{"compound": "Ba7Mo4O19", "space_group": "C2/m, no. 12", "method": "a calculation of effective masses (r2SCAN on HSE06's structure, without spin-orbit coupling)", "electron DOS mass [mₑ]": 3.45, "hole DOS mass [mₑ]": 12.46, "avg. mh* [mₑ]": 10.35, "minimum energy separation to the next conduction band for states near the CBM [eV]": 0.02, "electron effective mass in the lightest direction [mₑ]": 0.74, "maximum directional electron effective mass [mₑ]": 25.57}
{"compound": "Al4CON2", "space_group": "Pmn21", "method": "r2SCAN", "electron DOS mass [mₑ]": 0.30, "hole DOS mass [mₑ]": 1.39, "minimum energy separation to the next conduction band for states near the CBM [eV]": 1.20, "electron effective mass in the lightest direction [mₑ]": 0.30, "maximum directional electron effective mass [mₑ]": 0.32, "energy separation between the CBM and the opposite-spin conduction band edge [eV]": 0.00}
{"compound": "stannite-type Ag2ZnGeS4", "method": "r2SCAN+rVV10", "electron DOS mass [mₑ]": 0.19, "hole DOS mass [mₑ]": 2.03, "minimum energy separation to the next conduction band for states near the CBM [eV]": 1.88, "electron effective mass in the lightest direction [mₑ]": 0.18, "maximum directional electron effective mass [mₑ]": 0.24, "energy separation between the CBM and the opposite-spin conduction band edge [eV]": 0.00}
{"compound": "BiGaO3", "space_group": "Pcca", "method": "r2SCAN+rVV10", "electron DOS mass [mₑ]": 0.36, "hole DOS mass [mₑ]": 2.48, "minimum energy separation to the next conduction band for states near the CBM [eV]": 1.65, "electron effective mass in the lightest direction [mₑ]": 0.34, "maximum directional electron effective mass [mₑ]": 0.38, "energy separation between the CBM and the opposite-spin conduction band edge [eV]": 0.00}
{"compound": "RuAs12O20", "space_group": "I23, no. 197", "method": "r2SCAN", "electron DOS mass [mₑ]": 11.00, "hole DOS mass [mₑ]": 5.22, "minimum energy separation to the next conduction band for states near the CBM [eV]": 0.00, "electron effective mass in the lightest direction [mₑ]": 5.56, "maximum directional electron effective mass [mₑ]": 5.56, "energy separation between the CBM and the opposite-spin conduction band edge [eV]": 0.00}
{"compound": "K2MgSiTe4", "space_group": "I-42m, no. 121", "method": "a calculation of effective masses (r2SCAN on HSE06's structure, without spin-orbit coupling)", "electron DOS mass [mₑ]": 0.43, "hole DOS mass [mₑ]": 1.19, "avg. mh* [mₑ]": 1.01, "minimum energy separation to the next conduction band for states near the CBM [eV]": 1.91, "electron effective mass in the lightest direction [mₑ]": 0.43, "maximum directional electron effective mass [mₑ]": 0.46}
{"compound": "Ag2CdGeS4", "space_group": "Pmn21", "method": "r2SCAN+rVV10", "electron DOS mass [mₑ]": 0.17, "hole DOS mass [mₑ]": 1.21, "minimum energy separation to the next conduction band for states near the CBM [eV]": 1.12, "electron effective mass in the lightest direction [mₑ]": 0.17, "maximum directional electron effective mass [mₑ]": 0.19, "energy separation between the CBM and the opposite-spin conduction band edge [eV]": 0.00}
{"compound": "NaYMo2O8", "space_group": "I-4", "method": "r2SCAN+rVV10", "electron DOS mass [mₑ]": 4.53, "hole DOS mass [mₑ]": 6.93, "minimum energy separation to the next conduction band for states near the CBM [eV]": 0.34, "electron effective mass in the lightest direction [mₑ]": 1.79, "maximum directional electron effective mass [mₑ]": 49.88, "energy separation between the CBM and the opposite-spin conduction band edge [eV]": 0.00}
{"compound": "NaSCN", "space_group": "Pnma, no. 62", "method": "r2SCAN", "electron DOS mass [mₑ]": 3.21, "hole DOS mass [mₑ]": 4.28, "minimum energy separation to the next conduction band for states near the CBM [eV]": 0.00, "electron effective mass in the lightest direction [mₑ]": 0.71, "maximum directional electron effective mass [mₑ]": 6.29, "energy separation between the CBM and the opposite-spin conduction band edge [eV]": 0.00}
{"compound": "SrGa2As2", "space_group": "P2/m, no. 10", "method": "r2SCAN", "electron DOS mass [mₑ]": 0.16, "hole DOS mass [mₑ]": 0.52, "minimum energy separation to the next conduction band for states near the CBM [eV]": 0.17, "electron effective mass in the lightest direction [mₑ]": 0.10, "maximum directional electron effective mass [mₑ]": 0.37, "energy separation between the CBM and the opposite-spin conduction band edge [eV]": 0.00}
{"compound": "MgHg3S4", "space_group": "P-43m", "method": "r2SCAN+rVV10", "electron DOS mass [mₑ]": 0.11, "hole DOS mass [mₑ]": 2.79, "minimum energy separation to the next conduction band for states near the CBM [eV]": 2.47, "electron effective mass in the lightest direction [mₑ]": 0.12, "maximum directional electron effective mass [mₑ]": 0.12, "energy separation between the CBM and the opposite-spin conduction band edge [eV]": 0.00}
{"compound": "AlSe", "space_group": "R-3m, no. 166", "method": "a calculation of effective masses (r2SCAN on HSE06+D3's structure, without spin-orbit coupling)", "electron DOS mass [mₑ]": 0.98, "hole DOS mass [mₑ]": 1.11, "avg. mh* [mₑ]": 0.49, "minimum energy separation to the next conduction band for states near the CBM [eV]": 1.25, "electron effective mass in the lightest direction [mₑ]": 0.33, "maximum directional electron effective mass [mₑ]": 0.48}